Calculated properties

Cr3Mo3Si2 (R-3), at 2.5 GPa by DFT-r2SCAN → density of electronic states g(E) within roughly 0.4 eV on either side of the Fermi level 0.584 states/eV per atom
intermetallic Nb6AgAu3 (Amm2, #38) by HSEsol+SOC → theoretical VBM–CBM gap 0.00 eV